Q: What does r2SCAN+rVV10 give for 2D Si2SeTe (SnS prototype), top Si+Se, bottom Si+Te (relaxed from a polar initial structure) (remark: not checked against measurements; another form is lower than the polar one)?
A: The minimum bond length d(Si–Se) for Si in 5-fold coordination is 2.41 angstrom, the longest Si–Se contact around Si in 5-fold coordination is 3.43 angstrom, the minimum bond length d(Si–Te) for Si in 5-fold coordination is 2.67 angstrom and the longest Si–Te contact around Si in 5-fold coordination is 3.26 angstrom.